| crystal | case | functional | remark | result |
|---|---|---|---|---|
| amorphous SiBCN with 8% H (modelled as Si28B24N54C8H10) | one Ar atom, at one cell's lowest site, centred 3.04 Å from the nearest atom of the undisturbed glass, closest contact Ar to H 3.03 Å | r²SCAN+rVV10 | not checked against measurements; the glass is a bond-switching model | incorporation energy relative to the isolated gas species (negative if bound) -0.30 eV; vibrational zero-point contribution to the solution energy E_sol 0.01 eV |
| gas-phase dissociative electron attachment e⁻ + VO(OMe)2 → V(OMe)2⁻ + O | - | PBE0-D3(BJ)//ωB97X-D3(BJ) | not checked against measurements | minimum energy thermochemically required for the reaction at 0 K 5.52 eV |